crystal & symmetry & system & functional & remark & result \\
\hline
(100) Hg$_3$BeTe$_4$ surface & P$\bar{4}$3m & - & r²SCAN+rVV10 & - & ionization energy 5.23 eV \\
erbium trichloride (ErCl$_3$) & P6$_3$/mmc & (21$\bar{3}$0) facet & r²SCAN+rVV10 & - & surface energy 0.07 J/m2 \\
(110) ZrTi$_2$Ni surface & Cmcm & non-spin-polarized & r²SCAN & - & work function 3.62 eV \\
antiperovskite Y$_3$AlC & - & - & r²SCAN & - & bulk modulus 84 GPa \\
Tm$_5$Pt$_2$Te$_2$ & Cmcm & - & HSE06 & - & density 10.76 g/cm³; energy above competing phases 54 meV/atom \\
NiMn$_2$Te$_4$ & Fd$\bar{3}$m & - & r²SCAN & - & ratio of the second-greatest to the greatest of the three principal plasma energies 1; share of sunlight that a flat surface absorbs 51 %; transmittance of daylight through a film 10 nm thick 37 %; plasmonic quality −ε1/ε2 at 532 nm 0.00; reflectance at 532 nm 44 %; contrast of the reflectance between polarisations at 532 nm 0 points \\
bismuth nickel oxide (BiNiO$_3$) & P2$_1$/c & - & r²SCAN+rVV10 & - & density 9.44 g/cm³; energy above competing phases 16 meV/atom; cohesive energy 4.42 eV/atom; states at Fermi level 0.03 per eV per atom \\
Zr$_3$AlO & Cmcm & - & r²SCAN with the coupling to phonons & - & Sommerfeld coefficient γ in r2SCAN 7.92 mJ/(mol K²) \\
half-Heusler FeTiTe & - & - & r²SCAN & - & density 7.71 g/cm³; energy above competing phases 153 meV/atom; cohesive energy 4.28 eV/atom \\
Ti2MnB2 & P4/mbm & (301) surface, no spin & r²SCAN & - & surface energy 3.35 J/m2 \\
Ni$_4$V$_2$O$_9$ & P$\bar{3}$c1 & - & r²SCAN+U & without scattering by spins & lattice thermal conductivity along a at 300 K by the Boltzmann equation in r2SCAN+U 6.35 W/(m K); lattice thermal conductivity along b at 300 K by the Boltzmann equation in r2SCAN+U 6.35 W/(m K); lattice thermal conductivity along c at 300 K by the Boltzmann equation in r2SCAN+U 5.95 W/(m K); lattice thermal conductivity in its best direction at 300 K by the Boltzmann equation in r2SCAN+U 6.35 W/(m K); mean lattice thermal conductivity with one isotope of each element at 300 K by the Boltzmann equation in r2SCAN+U 6.33 W/(m K) \\
calcite-type scandium orthoborate & - & - & r²SCAN & - & static permittivity 13.1 \\
Y$_3$Rh$_2$Si$_3$ & Cmcm & - & r²SCAN & - & density 6.05 g/cm³; energy above competing phases 2 meV/atom; cohesive energy 5.71 eV/atom; states at Fermi level 0.47 per eV per atom \\
Tb$_2$CTe & P6$_3$/mmc & - & Boltzmann equation in r²SCAN & - & share of the lattice thermal conductivity that is tunnelling between modes at 300 K by the Boltzmann equation in r2SCAN 2.95 %; mean width of the phonons, as a share of their frequency, at 300 K by the Boltzmann equation in r2SCAN 2.42 % \\
Zr$_2$(AsO$_4$)$_2$(SO$_4$) & Pc & - & HSE06 & - & calculated band gap 6.39 eV \\
Fe$_3$Ir$_4$ & I4/mmm & - & r²SCAN & - & density 16.59 g/cm³; energy above competing phases 40 meV/atom; cohesive energy 6.21 eV/atom; states at Fermi level 0.70 per eV per atom \\
Sr$_4$PtO$_6$ & R$\bar{3}$c & - & r²SCAN & - & shear modulus 55 GPa; Young's modulus 140 GPa \\
Na$_2$NbO$_2$(AsO$_4$) & C2/c & - & r²SCANh & - & calculated band gap 4.78 eV \\
MnNi$_6$Ge & Fm$\bar{3}$m & - & r²SCAN & - & ratio of the second-greatest to the greatest of the three principal plasma energies 1; share of sunlight that a flat surface absorbs 36 %; transmittance of daylight through a film 10 nm thick 16.8 %; plasmonic quality −ε1/ε2 at 555 nm 0.23; reflectance at 555 nm 62 %; contrast of the reflectance between polarisations at 555 nm 0 points \\
Cu$_2$ZnSnTe$_2$S$_2$ & C2 & - & r²SCAN+rVV10 & - & net moment 0.00 μB/atom \\
(10$\bar{1}$0) Ti$_4$GaC$_2$ surface & P6$_3$/mmc & - & r²SCAN+rVV10 & - & surface energy 2.51 J/m2 \\
(110) Ba$_3$Nb$_5$O$_{15}$ surface & P4/mbm & - & r²SCAN & - & work function 2.40 eV \\
scandium orthoniobate (ScNbO$_4$) & Cmcm & (010) facet & r²SCAN & - & ionization energy 7.34 eV \\
Ni$_3$Sb$_2$Te$_2$ & Cm & - & r²SCAN+rVV10 & - & density 8.21 g/cm³; energy above competing phases 57 meV/atom; cohesive energy 3.84 eV/atom; states at Fermi level 0.47 per eV per atom \\